rearranged form of bare monoclinic HfO2(001), after replacing 5.7 O per nm² by S, reaction O(surface) + H2S(g) → S(surface) + H2O(g), surface area of 1.05 nm² per cell
functional: r2SCAN+rVV10
remark: not checked against measurements; a rebuilt layer, which a real surface needn't reach
integral reaction energy at this coverage, averaged from zero coverage: -0.07 eV
average reaction energy from 2.8 per nm² to this coverage: 0.13 eV

Cu(111) surface carrying 9.1 adsorbed chlorine atoms per nm², with no termination before adsorption, reaction HCl(g) → Cl(surface) + 1/2 H2(g), surface area of 0.66 nm² per cell
functional: RPBE//r2SCAN+rVV10
remark: r2SCAN+rVV10 missed its lab check
integral reaction energy at this coverage, averaged from zero coverage: -0.14 eV

Ru(0001) surface carrying 23.8 adsorbed oxygen atoms per nm², with no termination before adsorption, reaction O(g) → O(surface), surface area of 0.76 nm² per cell
functional: RPBE//r2SCAN+rVV10
remark: r2SCAN+rVV10 missed its lab check; a rebuilt layer, which a real surface needn't reach; r2SCAN+rVV10's magnetism here may be an artefact
integral reaction energy at this coverage, averaged from zero coverage: -4.15 eV

β-Si<sub>3</sub>N<sub>4</sub>(0001) carrying OH at 6.0 per nm² and NH at 6.0 per nm², with 2.0 OH per nm² converted to Cl, reaction OH(surface) + 1/2 Cl2(g) → Cl(surface) + 1/2 O2(g) + 1/2 H2(g), surface area of 1.50 nm² per cell
functional: rev-vdW-DF2//r2SCAN+rVV10
remark: not checked against measurements; the starting surface has a lower form
integral reaction energy at this coverage, averaged from zero coverage: 1.80 eV

Al(111) surface carrying 10.9 adsorbed bromine atoms per nm², with no termination before adsorption, reaction Br(g) → Br(surface), surface area of 0.83 nm² per cell
functional: RPBE//r2SCAN+rVV10
remark: r2SCAN+rVV10 missed its lab check; a rebuilt layer, which a real surface needn't reach
integral reaction energy at this coverage, averaged from zero coverage: -2.51 eV

initially bare Si0.5Ge0.5(100), with buckled dimers (p(2×2)), after adsorbing 0.8 HF per nm², reaction HF(g) → HF(surface, split or whole), surface area of 1.23 nm² per cell
functional: (RPA+rSE)@PBEsol//r2SCAN+rVV10
remark: r2SCAN+rVV10 missed its lab check on metals; one random arrangement of the alloy
integral reaction energy at this coverage, averaged from zero coverage: -2.71 eV

initially bare bixbyite In2O3(111), after replacing 0.6 O per nm² by 2 Br each, reaction O(surface) + 2 HBr(g) → 2 Br(surface) + H2O(g), 1.78 nm² cell
functional: RPBE//r2SCAN+rVV10
remark: not checked against measurements
integral reaction energy at this coverage, averaged from zero coverage: -2.53 eV

Si(111) with top-site H termination (one H per top Si atom) and 2.6 I per nm² substituted for H, reaction H(surface) + 1/2 I2(g) → I(surface) + 1/2 H2(g), surface area of 1.15 nm² per cell
functional: RPBE//r2SCAN+rVV10
remark: r2SCAN+rVV10 missed its lab check on metals
integral reaction energy at this coverage, averaged from zero coverage: -0.70 eV

initially bare α-quartz SiO2(0001), closed by siloxane bridges, after replacing 0.7 O per nm² by 2 Cl each, reaction O(surface) + Cl2(g) → 2 Cl(surface) + 1/2 O2(g), 1.44 nm² cell
functional: rev-vdW-DF2//r2SCAN+rVV10
remark: not checked against measurements
integral reaction energy at this coverage, averaged from zero coverage: 0.96 eV

W(110) surface carrying 1.2 adsorbed hydrogen atoms per nm², with no termination before adsorption, reaction H(g) → H(surface), surface area of 0.85 nm² per cell
functional: r2SCAN+rVV10
remark: this method missed its lab check
integral reaction energy at this coverage, averaged from zero coverage: -3.18 eV

hydroxylated α-Al2O3(0001), with 15.3 bridging OH per nm², after adsorbing 4.4 HCl per nm², reaction HCl(g) → HCl(surface, split or whole), 1.37 nm² cell
functional: r2SCAN+rVV10
remark: not checked against measurements
integral reaction energy at this coverage, averaged from zero coverage: -0.72 eV
average reaction energy from 2.9 per nm² to this coverage: -0.57 eV

reconstructed, initially clean β-Ga<sub>2</sub>O<sub>3</sub>(010) slab with 2 F substituted for each of 7.3 O atoms per nm², reaction O(surface) + 2 HF(g) → 2 F(surface) + H2O(g), surface area of 1.37 nm² per cell
functional: (RPA+rSE)@PBEsol//r2SCAN+rVV10
remark: not checked against measurements; a rebuilt layer, which a real surface needn't reach
integral reaction energy at this coverage, averaged from zero coverage: -1.93 eV